Calculated properties

free pair of neutral chlorine and iron atoms, lowest state identified, atoms colliding head-on, vs. initial relative kinetic energy
functional: scalar-relativistic Hartree-Fock
remark: not checked against measurements
distance of closest approach (at 1 eV): 1.692 Å
distance of closest approach (at 3 eV): 1.623 Å
distance of closest approach (at 10 eV): 1.448 Å
distance of closest approach (at 30 eV): 1.198 Å
distance of closest approach (at 100 eV): 0.908 Å
distance of closest approach (at 300 eV): 0.694 Å

4H-SiC, fluorine in an interstitial position
functional: r2SCAN with HSE06 band edges
remark: a lower state may be missing
highest stable charge: 1 e
lowest stable charge: -1 e

gas-phase dissociative electron attachment e⁻ + ScH(vinyl)2 → ScH(vinyl)⁻ + C2H3
functional: ωB97M-V//ωB97X-D3(BJ)
remark: not checked against measurements; spin-contaminated
thermochemical threshold energy at 0 K: 3.03 eV

gas-phase reaction Si(CH3)2(N(CH3)2)2 + SiH(OSiH3)3 → SiH(CH3)2(N(CH3)2) + Si(OSiH3)3(N(CH3)2), second reactant: a molecular model of a hydride; surface modeled: silica
functional: transition-state theory with Eckart tunneling on PBE0-D3(BJ)//ωB97X-D3(BJ)
remark: not checked against measurements
log10 of the rate constant in cm³ molecule⁻¹ s⁻¹ (100 °C, high-pressure limit): -30.7
log10 of the rate constant in cm³ molecule⁻¹ s⁻¹ (200 °C, high-pressure limit): -27.9
log10 of the rate constant in cm³ molecule⁻¹ s⁻¹ (300 °C, high-pressure limit): -26.0
log10 of the rate constant in cm³ molecule⁻¹ s⁻¹ (400 °C, high-pressure limit): -24.7

free pair of neutral indium and thallium atoms, lowest of the calculated electronic states
functional: scalar-relativistic r2SCAN
energy of the next electron configuration found above the lowest (2.2 Å apart): 0.83 eV
energy of the next electron configuration found above the lowest (2.4 Å apart): 0.56 eV
energy of the next electron configuration found above the lowest (2.6 Å apart): 0.21 eV

free pair of neutral strontium and thallium atoms, lowest of the calculated electronic states
functional: scalar-relativistic r2SCAN
highest occupied orbital energy (0.35 Å apart): -3.70 eV
highest occupied orbital energy (0.4 Å apart): -1.79 eV
highest occupied orbital energy (0.45 Å apart): -3.10 eV
highest occupied orbital energy (0.5 Å apart): -3.62 eV
highest occupied orbital energy (0.6 Å apart): -2.75 eV
highest occupied orbital energy (0.7 Å apart): -3.32 eV

Mn substituting for Ti at the coherent interface of C54 TiSi2(001) with O-terminated α-quartz SiO2(0001), one solute atom per 0.59 nm², matched at 1:1 surface cells, rotated by 0.1°, SiO2 strained by -2.9% and -3.4%, with a the shortest axis and c the longest
functional: RPBE
remark: not checked against measurements; an idealized interface, with no sites tried inside the SiO2
segregation energy from a substitutional site in bulk TiSi2 (negative if bound) (most stable site): -0.38 eV

a free-standing (010) film of 2 cation layers cut from polar orthorhombic (Pca21) Hf0.5Zr0.5O2, polar axis c, Hf and Zr in alternate planes, with 2 H2O taken up on each face per 27 Å² cell
functional: PBEsol on r2SCAN+rVV10 geometries
remark: not checked against measurements
energy relative to the bulk monoclinic (P21/c) phase and free H2O at 0 K: -64.8 meV per cation
energy of the crystal that it was cut from relative to the bulk monoclinic (P21/c) phase: 55.2 meV per cation